DFT results

At the ωB97M-V//ωB97X-D3(BJ) level, the gas-phase dissociation VO(OH)⁻ → V(OH)⁻ + O (remark: not checked against measurements) shows a dissociation energy D_0 of 6.77 eV.
At the ωB97M-V//ωB97X-D3(BJ) level, the Ge(NH2) + F⁺ dissociation channel of isolated GeF(NH2)⁺ (remark: not checked against measurements) shows a dissociation energy D_0 of 13.32 eV.
According to ωB97M-V//ωB97X-D3(BJ), the gas-phase dissociation AlMe2(OMe)⁻ → AlMe2⁻ + OCH3 (remark: not checked against measurements; the ion is at best metastable) has a dissociation energy D_0 of 3.90 eV.
At the ωB97M-V//ωB97X-D3(BJ) level, the gas-phase dissociation MoCp(NO)⁺ → Mo(NO) + Cp⁺ (remark: not checked against measurements; spin-contaminated) shows a dissociation energy D_0 of 5.53 eV.